Fe$_2$SbTe$_3$ (space group Pm, No. 6) / r2SCAN meta-GGA / formation energy: -0.03 eV/atom
Cs$_2$AgI (space group R-3m, No. 166) / DFT (PBE) / formation energy: -0.74 eV/atom